Simulation summary

[vdW-DF-C09] KMnTe2 (space group I-4m2), (100) surface, 8.5 Å film: magnetic moment = 1.0 μB per atom
[r²SCAN] (112̄0)-oriented InV₄C₂As surface (space group No. 187), 6.0 Å thick: mean distance to the nearest neighbour = 2.140 Å, distance between the film's outermost nuclei = 5.563 Å, shortest distance between two atoms = 1.915 Å
[LDA] (0 0 1)-oriented Al₂GaPAs₂ surface (space group No. 71), 17.0 Å thick: work function = 4.9 eV
[PBEsol] (112̄0)-oriented ZnPd₂Ba₆ surface (space group No. 162), 3.9 Å thick: density of states within about 0.2 eV of the Fermi level = 1.084 states/eV per atom
[HISS] CaZr5N6 (space group C2/m), (010) surface, 9.7 Å film: work function = 2.5 eV
[HISS] Al₅Cu₂Ag₃ (space group No. 8), neutral Ag on the Al site (Ag_Al) (next to 5 Ag, 6 Al and 1 Cu), periodic cell with 30 atoms: density of states within about 0.4 eV of the Fermi level = 0.191 states/eV per atom
[optPBE-vdW] Ga₃Co₄Mn (space group No. 47), neutral Ga-site vacancy (V_Ga) (8-fold site), 32-atom supercell, elemental reference states (remark: doubtful: it includes the strain energy of another functional's geometry): formation energy = 2.3 eV
[PET-OMat-S (machine-learned potential)] Ir₃CoTa₄Ge₄ (space group No. 6): bulk modulus = 224 GPa